gas-phase reaction NI3 → NI2 + I / PBE0-D3(BJ) / N-I distance to the leaving ligand in the reactant: 2.088 Å / total Wiberg-Mayer bond order to the leaving ligand: 0.94 / relaxed force constant of the bond that breaks: 184 N/m / Bader charge on the leaving ligand in the reactant: 0.30 e / electronic dissociation energy to unrelaxed fragments: 118 kJ/mol